[DFT-PBEsol] H at the Σ11 (332)[1-10] symmetric tilt grain boundary in bcc Mo, one solute atom per 0.93 nm² (remark: the same calculation in r2SCAN missed its lab check): segregation energy from an interstitial site in bulk Mo (negative if bound) (most stable site) = -0.85 eV
[DFT-r2SCAN] B at the Mo(110)/TiN(111) coincidence interface with Ti-terminated TiN, most stable interstitial site, one solute atom per 0.98 nm², matched at 14:13 surface cells, rotated by 0.8°, TiN strained by 0.2% and -2.7% (remark: not checked against measurements; an idealized interface, with no sites tried inside the TiN): segregation energy from an interstitial site in bulk Mo (negative if bound) = -1.94 eV